{"formula": "Sn2S3Se", "sg": "Cm", "case": "sheet, 3 layers", "xc": "r²SCAN+D3(BJ)-ATM", "remark": "doubtful", "reciprocal of the direction-averaged inverse hole effective mass [m0]": 0.481}